{"formula": "a single P adatom on bare NiSi(010), in the setting Pnma, whose b is the shortest axis", "xc": "RPBE", "remark": "not checked against measurements; probably depends on the cell's size; the thin slab distorts; the surface is metastable, as it has a lower form", "E_ads (vs. isolated atom, negative = bound) [eV]": -4.170}
{"formula": "amorphous indium gallium oxide with an atomic In:Ga ratio of 3:1", "case": "In atom (bonded to 5 O; to 6 O without the defect; 2.45 Å from the defect) at an O vacancy holding two H (charge 0; as two H on metals; the missing O was bonded to 3 In and 1 Ga; nearest metals In at 2.1 Å, Ga at 2.2 Å, In at 2.3 Å, In at 2.4 Å and In at 3.3 Å)", "xc": "r2SCAN", "remark": "not checked against measurements; a learned potential made the glass; with the core hole its sign may differ", "In 1s binding energy shift in the initial-state approximation, relative to the In mean in the pristine film [eV]": -0.46, "initial-state ΔBE(In 1s) vs. the same atom without the defect [eV]": 0.34}
{"formula": "ferroelectric orthorhombic HfO2", "case": "H(i)-Ta(Hf) associate, charge -1, C1 symmetry, local vibrational mode: the highest of 3, mainly a stretch of Ta-H", "xc": "r2SCAN", "H→D isotope shift of the defect's harmonic vibrational frequency [cm⁻¹]": -487.5, "harmonic H/D frequency ratio with the defect's H replaced by D": 1.404}
{"formula": "4H-SiC", "case": "F(i), 4H structure, net charge +1", "xc": "r2SCAN", "remark": "rough, as an atom is too loosely held to be harmonic", "on-site spring constant k_min of fluorine in the most compliant direction [eV/Å²]": 1.5, "on-site force constant of F along the intermediate principal axis [eV/Å²]": 5.3, "on-site spring constant k_max of fluorine in the direction of greatest stiffness [eV/Å²]": 39.7}
{"formula": "single Al adatom on the Au(100) surface", "xc": "PBEsol", "remark": "the same calculation in r2SCAN+rVV10 missed its lab check on barriers", "minimum activation energy for surface diffusion by hopping [eV]": 0.910, "adatom–substrate atom exchange barrier [eV]": 0.152}
{"formula": "clean (10-10) surface of InN", "case": "reaction AlCl3(g) → AlCl2* + Cl* (dissociative adsorption; AlCl2 goes to the N atom and Cl to the In atom) at two bonded surface atoms (bare In and bare N), 1.61 nm² surface cell", "xc": "r2SCAN+rVV10", "remark": "not checked against measurements", "energy of adsorption before reaction, with negative values for bound states [eV]": -3.82, "reaction energy relative to the separated reactants [eV]": -4.19}
{"formula": "amorphous Si3N4 with 4.3 NH2/nm² and 4.3 NH/nm²", "case": "band of the Si-N stretch of NH2 bonded to Si (mixed with the motion of the slab's own bonds; the higher in wavenumber of 2 such; 2 modes per cell) at the reacting site after the step N-H* + SiMe3(NMe2) → N-SiMe3* + HNMe2, cell area 1.2 nm²", "xc": "rev-vdW-DF2", "remark": "such values missed their lab check in r2SCAN+rVV10; one small patch, and a learned potential made the glass; the product may have lower forms", "intensity-weighted band center in the harmonic approximation [cm⁻¹]": 835}
{"formula": "adlayer of hfac on Al/Cu-terminated θ-CuAl2(101)", "case": "1.88 nm² cell, hfac: hexafluoroacetylacetonate", "xc": "r2SCAN+rVV10//rev-vdW-DF2", "remark": "not checked against measurements", "integral formation energy per adsorbate at 1.1 nm⁻² coverage, vs. H2O(g), CH4(g), HF(g) and H2(g) [eV]": 8.09, "integral formation energy per adsorbate at 1.6 nm⁻² coverage, vs. H2O(g), CH4(g), HF(g) and H2(g) [eV]": 8.24}
{"formula": "bare W2N(001) crystallizing in the tetragonal β-Mo2N type", "case": "ordered monolayer of the amine C12H27N (R-NH2 → RNH2*, R = dodecyl)", "xc": "BEEF-vdW on rev-vdW-DF2 geometries", "remark": "not checked against measurements; the uncoated surface has a lower, rebuilt form; a small difference, which magnifies errors", "differential reaction energy per molecule from 3.64 to 5.46 molecules/nm² (negative = favorable) [eV]": -1.0}
{"formula": "slab model of the orthorhombic Pca21 ZrO2 (111) surface (free-standing, 6 cation layers)", "case": "polar axis c, with 1 × (OH⁻ added on the positive face and H⁺ added on the negative face), doped with 1 La for Zr and 1 interstitial H per 46 Å² cell, dopants in the middle layers", "xc": "r2SCAN on r2SCAN+rVV10 geometries", "remark": "not checked against measurements; sensitive to the arrangement of H; its sign can depend on which middle layer the dopants took", "change in vacuum-level offset upon doping (positive-polarization face minus negative-polarization face) [eV]": -0.17}
{"formula": "W self-diffusion along the coincidence interface of W(001) with TiN(001)", "case": "8:9 lattice match, 45° rotation, strains of -0.2% and -0.2% in TiN", "xc": "r2SCAN", "remark": "this method missed its lab check; an idealized interface", "E_m(V_W) along [010] [eV]": 2.91, "E_m(V_W) along [-100] [eV]": 2.91}
{"formula": "alpha-quartz SiO2", "case": "C(Si)-Al(Si) associate, most stable configuration of each charge state", "xc": "DD-r2SCAN", "remark": "the supercell may bias an open shell's anisotropy; not checked against measurements", "rate of change of formation energy with (001) in-plane biaxial tensile strain at charge 0 [meV/%]": -16, "strain derivative of the defect formation energy for uniaxial stress along [100] (tensile strain positive), charge state 0, minimum over defect orientations [meV/%]": -28, "rate of change of the formation energy with uniaxial-stress tensile strain along [100], q = 0, highest value over orientations [meV/%]": 31}
{"formula": "wurtzite AlN", "case": "Be(Al)-Be(Al) associate, charge -1, spin 1/2, about Cs symmetry, nucleus: N with 1 Be at 1.77 Å and 2 Al at 1.88 Å, with the most spin", "xc": "DD-PBE0 on HSE06 geometries", "isotropic part of the nitrogen-14 hyperfine tensor [MHz]": 20.9, "¹⁴N anisotropic hyperfine constant b (A∥ = a + 2b) [MHz]": 35.5, "C_Q(¹⁴N) [MHz]": 5.80, "integrated spin magnetization in the atom's Voronoi volume [electrons]": 0.774}
{"formula": "ZrSi2", "sg": "Cmcm", "case": "vacancy-mediated migration of iridium, on Si's site, paired with a Si vacancy, axes c < a < b", "xc": "PBEsol on r2SCAN geometries", "remark": "not checked against measurements", "solute–vacancy binding energy (positive = attractive) [eV]": -0.22}
{"formula": "Al8Mo3", "sg": "C2/m", "case": "V(Al)-O(i) associate, Al(4i) vacancy, first neighbor Al at 2.68 Å, β = 101°", "xc": "PBEsol", "remark": "not checked against measurements", "relative formation energy of O (most stable site = 0) under extreme Al-rich conditions, at which a native defect forms at no energy cost [eV]": 2.89, "relative formation energy of O (most stable site = 0) under extreme Mo-rich conditions, at which a native defect forms at no energy cost [eV]": 0.64, "relative formation energy of O (most stable site = 0) at chemical potentials midway between the two limits [eV]": 1.22}
{"formula": "H on O's site in a stack of amorphous HfO2 between TiN(001) electrodes", "case": "8.3 Å from the electrode's outer plane at interface 1, in the amorphous HfO2, at a site bonded to 3 Hf, 8.6×10¹³ per cm²", "xc": "r2SCAN", "remark": "one site in one model; includes a wider rearrangement of the stack; not checked against measurements", "defect formation energy for electrons exchanged with the electrode Fermi level, with respect to H2 and O2 molecules [eV]": 5.40}
{"formula": "a Si dangling bond (backed by two Si and one O) with added O near the interface of SiO2 on Si0.75Ge0.25(001) strained to Si", "case": "0.8 Å into the Si0.75Ge0.25 from interface 2", "xc": "HSE06", "remark": "one site in one model; the passivant also bonds to other atoms", "net spin moment of the cell at charge -1 [Bohr magnetons]": 0.00, "closest-neighbor bond length of the O atom, to Si, charge state -1 [Å]": 1.638, "IAO charge of the O atom, charge state -1 [e]": -0.91}
{"formula": "gas-phase oxidative-addition pathway from RhCl(PF3) + HF to RhHClF(PF3)", "xc": "ωB97X-D3(BJ)", "standard entropy of activation at 298 K (p° = 1 bar) on the triplet surface with respect to infinitely separated reactants [J/(mol K)]": -109.1, "zero-point correction to the triplet barrier height measured from the separated reactants [kJ/mol]": -5.6}
{"formula": "TiN (100) (bare starting surface, added oxygen coverage 8.4 nm⁻²)", "case": "recoil ejection of N from the surface, single trajectory, N bonded to 3 Ti atoms of the slab and 2.26 Å lower than the highest atom, given 10.14 eV of kinetic energy along the outward normal, 0.71 nm² supercell, T = 0 K", "xc": "r2SCAN molecular dynamics", "N kinetic energy perpendicular to the surface at 4.65 fs [eV]": 8.91, "N kinetic energy perpendicular to the surface at 9.81 fs [eV]": 6.44, "N kinetic energy perpendicular to the surface at 14.86 fs [eV]": 4.40, "N kinetic energy perpendicular to the surface at 23.07 fs [eV]": 2.38, "N kinetic energy perpendicular to the surface at 32.5 fs [eV]": 1.12, "N kinetic energy perpendicular to the surface at 52.29 fs [eV]": 0.21}
{"formula": "W-doped MgZnO2 (Pmc2₁) with 3.12% of the Mg sites replaced by W (6.6×10²⁰ cm⁻³)", "case": "ordered alloy, periodic neutral dopants, undoped r2SCAN lattice, site symmetry m, no SOC", "xc": "LAK on r2SCAN geometries", "remark": "not checked against measurements; another form is close in energy, and other methods may prefer it", "Fermi level relative to the conduction band minimum of the undoped host at the same electron concentration with a jellium background [eV]": 0.741}
{"formula": "amorphous indium zinc oxide with an atomic In:Zn ratio of 1:1", "case": "In atom (bonded to 6 O; 2.50 Å from the defect) at an O vacancy with one H 4.1 Å away (charge -1; as H on metal; the missing O was bonded to 2 In and 2 Zn; the metals nearest to the vacant site are Zn at 1.6 Å, In at 1.8 Å, In at 2.5 Å, In at 3.1 Å and Zn at 3.3 Å)", "xc": "LAK on r2SCAN geometries", "remark": "such values missed their lab check, which had only other elements; a learned potential made the glass; metals trap two of the electrons, and in HSE06 such forms are almost never as stable as charge +1", "nuclear quadrupole interaction constant C_Q(¹¹⁵In) [MHz]": 114}
{"formula": "diamond-cubic Ge", "case": "Mn(i), at the measured lattice, charge +1, spin 2, about C3v symmetry, nucleus: Ge with 4 Ge at 2.43 to 2.44 Å, 5.02 Å from the atom with the most spin, mean of 3 alike", "xc": "PBEsol on HSE06 geometries", "remark": "the isotropic part lacks core polarization", "isotropic ⁷³Ge hyperfine constant [MHz]": -1.80, "anisotropic ⁷³Ge hyperfine coupling constant b (A∥ = a + 2b) [MHz]": -0.35}
{"formula": "Cu2O", "sg": "Pn-3m", "case": "H(i), total spin moment of 1 μB in the 0 charge state and 0 μB in the -1 charge state, with a metastable structure in the -1 charge state", "xc": "HSE06", "(0/−) charge transition level above the VBM [eV]": 1.68, "(0/−) charge transition level below the CBM [eV]": 0.35}
{"formula": "Zn4SeS3", "sg": "P-43m", "case": "F(i), atomically ordered alloy", "xc": "DD-RSH-CAM", "remark": "a lower state may be missing; this method missed its lab check", "upper limit of the stable charge-state range [e]": 1, "lowest stable defect charge state [e]": -1}
{"formula": "non-crystalline In–Ga–Zn oxide with [In]:[Ga]:[Zn] = 3:2:1", "case": "Ga atom (bonded to 5 O at 1.85 to 2.15 Å), defect-free quenched configuration #6", "xc": "r2SCAN", "remark": "such values missed their lab check; a learned potential made the glass", "⁷¹Ga quadrupolar coupling constant C_Q [MHz]": -5.7, "EFG tensor asymmetry": 0.74}
{"formula": "GaAlAs2 (P-4m2) containing 1.4×10²¹ Be atoms/cm³ in place of 12.5% of the Al atoms", "case": "neutral dopants arranged periodically in an ordered alloy, fixed undoped r2SCAN cell, without spin-orbit interaction", "xc": "TASK on r2SCAN geometries", "remark": "the same calculation in HSE06 missed its lab check", "optical effective mass of holes m*_opt [m_0]": 0.497, "unscreened free-carrier plasma energy [eV]": 1.95}
{"formula": "CCHCCH(O)CH2CH2CC adsorbed on Ir(100)", "xc": "RPBE//rev-vdW-DF2", "remark": "the same calculation in rev-vdW-DF2 missed its lab check", "formation energy referenced to gas-phase CH4, H2O and H2 [eV]": 10.27}
{"formula": "GaF3(01-12), fivefold site", "case": "reaction Ga(CO)* + CO(g) → Ga(CO)2* at a top Ga atom (originally bonded to 5 F), 2.01 nm² surface cell", "xc": "rev-vdW-DF2//r2SCAN+rVV10", "remark": "not checked against measurements; a state may be metastable", "reaction energy ΔE for taking up the ligand [eV]": 1.34}
{"formula": "clean (110) surface of tungsten", "case": "C atom (bonded to 2 H, C and Al, and to W of the surface; C-C 1.52 Å, C-Al 2.16 Å, C-surface W 2.44 Å) of intact adsorbed AlEt3, at a coverage of 0.88/nm²", "xc": "RPBE ΔSCF on r2SCAN+rVV10 geometries", "remark": "not checked against measurements; at best metastable, as a reacted form is lower", "core-level C 1s binding-energy shift (relative to C bonded to 2 H, C and Al in gaseous AlEt3, after adding the adsorbate-free surface's work function) [eV]": -0.43}
{"formula": "In at an Ni site in a-Ni60Nb40", "case": "unweighted average over sites", "xc": "r2SCAN", "remark": "not checked against measurements; a learned potential made the glass; only 1 site gave a value; sites were chosen for an easy hop of the host's atom", "vacancy binding energy, E_b, with a neighbouring Ni vacancy (positive if attractive) [eV]": 0.20, "vacancy-mediated migration barrier into an adjacent Ni vacancy [eV]": 0.11}
{"formula": "Mg on Hf's site near the interface of amorphous HfO2 on amorphous InGaZn4O7", "case": "0.7 Å into the amorphous HfO2 from interface 1, at a site bonded to 5 O", "xc": "TASK", "remark": "one site in one model; a metastable level in HSE06; involves a charge at which the stack's own anions bond to each other; the same calculation in HSE06 missed its lab check", "+1/0 trap level above the valence band edge of amorphous InGaZn4O7 [eV]": 0.11, "0/-1 trap level above the valence band edge of amorphous InGaZn4O7 [eV]": 0.75}
{"formula": "Y-doped polar orthorhombic HfO2 (Pca2₁) with Y on 12.5% of cation sites and charge-compensating vacancies on 3.12% of O sites", "case": "(001) layer under equibiaxial strain of -2%, one Hf28Y4O62 special quasi-random cell, domain-wall-free switching through Pbcm with oxygen displaced across the cation layers", "xc": "HSE06 on r2SCAN+rVV10 geometries", "remark": "not checked against measurements", "ΔE_sw (switching barrier) [meV per formula unit]": 213.2}